Q: What does r2SCAN+rVV10 give for one H2O molecule on free-standing graphene with a four-atom hole (one C and its three neighbours) (at the transition state for passing through)?
A: The COM–sheet midplane separation is 0.00 angstrom, the in-plane distance from the molecule's centre of mass to the defect centre is 0.03 angstrom, the acute angle between the line from the molecule's O to the mean of its H and the sheet's normal is 90 degrees, the QTAIM charge of the molecule is 0.02 e, the minimum O(molecule)–C(membrane) separation is 2.26 angstrom and the minimum H(molecule)–C(membrane) separation is 2.04 angstrom.